Calculated properties

CdSnN2 (R3m); PBE+D3(BJ); volume 16.0 Å³ per atom
InAlP2 (P-4m2), -1.5% biaxial strain in the (001) plane; GFN1-xTB (tight binding); volume 23.5 Å³ per atom
TiNb₂N₃ (Immm), -2% uniaxial strain along [001]; MACE-MPA-0 (machine-learned potential); volume 10.4 Å³ per atom
Pb2CGe (Pm); PET-OMat-S (machine-learned potential); volume 23.1 Å³ per atom